Computed values

SiO2 (amorphous, free surface OH: 1.4 nm⁻²), etch step (*O)2Si(OH)2 + H2O(g) + H2O(g) → (*O)Si(OH)3 + *OH + H2O(g) (H2O breaking the Si-O back bond, with a second H2O as the proton's relay; once the site has reacted with 1 H2O), reaction site: Si, initial bonds to O: 1.61, 1.62, 1.63 and 1.63 Å, bond broken: 1.63 Å, cell area: 1.45 nm² by rev-vdW-DF2//r2SCAN+rVV10 (remark: not checked against measurements; a better way to the gas may need less; one patch of a glass that a learned potential made; one site of one small amorphous model; the surface is metastable, as it has a lower form) => desorption energy of the gaseous product 0.45 eV